Simulation summary

| crystal | system | method | remark | ¹¹⁵In NMR quadrupolar coupling parameter C_Q [MHz] | η$_Q$ |
|---|---|---|---|---|---|
| amorphous 1:1:2 indium-gallium-zinc oxide | In atom (bonded to 6 O; 3.86 Å from the defect) at an O vacancy (charge 0; the missing O was bonded to 2 Ga and 1 Zn; nearest metals Ga at 1.6 Å, Ga at 1.6 Å, Zn at 2.4 Å, Zn at 3.2 Å and Zn at 3.6 Å) | DFT (r2SCAN) | such values missed their lab check, which had only other elements; a learned potential made the glass | -242 | 0.83 |